Computed values

When the O_N defect (next to 2 Sc and 4 Zr) in ScZr₃N₄ (Pm3̄m) (1 in 16) is calculated with DFT (PBE), the ΔE_sub is -1.68 eV.

When the Mn_Ti defect in NbTiSi₄ (F222) (1 in 6) is calculated with r2SCAN meta-GGA (remark: doubtful), the ΔE_sub is 1.87 eV.

We ran PET-OMAD-S+D3(BJ) (machine-learned potential) on Bi substituting for Se in Sn3S5Se (P3m1) (1 in 4) and found that its ΔE_sub is 1.05 eV.

When the Sn_Al defect in Al₂GaSb₂As (Cm) (1 in 10) is calculated with r2SCAN meta-GGA (remark: doubtful), the ΔE_sub is 1.31 eV.

We ran DFT (PBE) on In substituting for Al (site 1 of 3) in GaAl3N4 (Pmc21) (1 in 12) and found that its ΔE_sub is 3.58 eV.

We ran PET-OMat-S (machine-learned potential) on W substituting for Ti (next to 4 C and 2 N) in Ti5C2N3 (C2/m) (1 in 15) and found that its ΔE_sub is 2.15 eV.

When Ag substituting for Na in rock-salt NaF (Fm-3m) (1 in 16) is calculated with DFT (PBE) (remark: doubtful: it includes the strain energy of another functional's geometry), the ΔE_sub is 3.66 eV.

We ran DFT (PBE) on the O_N defect (next to 3 Mo and 3 W) in Mo₂W₂TaN₅ (P3m1) (1 in 20) and found that its ΔE_sub is -0.50 eV.

When the Cl_N defect in rock-salt TiN (Fm3̄m) (1 in 16) is calculated with DFT-LDA (remark: doubtful: it includes the strain energy of another functional's geometry), the ΔE_sub is 4.30 eV.

When Cl substituting for Se (site 2 of 4) in WSSe (P3m1) (1 in 12) is calculated with MACE-MPA-0+D3(BJ) (machine-learned potential), the ΔE_sub is 0.15 eV.

When the Sn_Ge defect (site 1 of 3) in ordered Ge₀.₃Si₀.₇ (Cm) (1 in 9) is calculated with rev-vdW-DF2, the ΔE_sub is 0.52 eV.

When S substituting for Te (site 3 of 5) in Mg2BeCd2Te5 (Cm) (1 in 15) is calculated with PET-MAD-S 1.6 (machine-learned potential), the ΔE_sub is -0.89 eV.

We ran RPBE+D3 on In substituting for Ga in GaAl5As6 (P3m1) (1 in 4) (remark: doubtful: it includes the strain energy of another functional's geometry) and found that its ΔE_sub is 0.40 eV.

We ran MACE-MPA-0+D3(BJ) (machine-learned potential) on the Bi_W defect (next to 4 S and 2 Se) in ordered WS₁.₅Se₀.₅ (C2/m) (1 in 8) and found that its ΔE_sub is 5.43 eV.

When the In_Sn defect (site 2 of 2) in Sn₂GeSiO₈ (Pmmm) (1 in 8) is calculated with PBEsol+D3(BJ) (remark: doubtful: it includes the strain energy of another functional's geometry), the ΔE_sub is 1.68 eV.

We ran DFT (PBE) on the Ge_Al defect (site 2 of 5) in Al₅GaN₆ (Cm) (1 in 10) and found that its ΔE_sub is 4.64 eV.

We ran DFT (PBE) on the Au_Ru defect in Ru₃Ta (Pm3̄m) (1 in 24) and found that its ΔE_sub is -0.01 eV.

When the Pb_Sb defect in hexagonal Ge₂Sb₂Te₅ (P3̄m1) (1 in 8) is calculated with optB88-vdW (remark: doubtful: it includes the strain energy of another functional's geometry), the ΔE_sub is -0.53 eV.

We ran DFT (PBE) on the Hg_Al defect in AlGaIn₂P₄ (P3m1) (1 in 4) and found that its ΔE_sub is 2.13 eV.

When the Zn_Ni defect (site 2 of 2) in Ni₃CoSi₈ (Pmmm) (1 in 6) is calculated with PET-OMat-S (machine-learned potential), the ΔE_sub is 2.96 eV.

We ran MACE-MPA-0 (machine-learned potential) on the Ge_Sb defect in HgCsSb (P6₃/mmc) (1 in 8) and found that its ΔE_sub is 0.80 eV.

We ran PBE+D3 on the Sn_In defect in InP (I4̄m2) (under -0.5% of biaxial strain in the (001) plane, 1 in 16) (remark: doubtful: it includes the strain energy of another functional's geometry) and found that its ΔE_sub is 0.85 eV.

We ran DFT (PBEsol) on Se substituting for As (next to 2 Hf and 4 Mo) in HfMoAs2 (Imm2) (1 in 18) and found that its ΔE_sub is 0.05 eV.

When the Pb_Sr defect in SrF₂ (I4/mmm) (under -2.25% of biaxial strain in the (001) plane, 1 in 8) is calculated with r2SCAN meta-GGA (remark: doubtful: it includes the strain energy of another functional's geometry), the ΔE_sub is 5.05 eV.